Calculated properties

According to r2SCAN, LiWS2 in P-1 (no spin) has a volume of 15.6 Å³/atom.